First-principles data

Formula	Space group	System	Functional	Remark	Result
c-Si	-	C(i) defect	r2SCAN meta-GGA	-	shortest C–Si bond length, q = +1 1.77 angstrom; shortest C–Si bond length, q = -1 1.77 angstrom
Ge1 Si3	P-4m2	C(Ge) defect, an ordered alloy	HSE06 hybrid DFT	-	shortest C–Si bond length, q = 0 2.01 angstrom; displacement of C from the lattice site in charge state 0 0.01 angstrom
beta-MoSi2	P6222	interstitial C	DD-RSH-CAM	this charge state isn't settled	shortest C–Si bond length, q = +2 1.75 angstrom; shortest C–Si bond length, q = -2 1.79 angstrom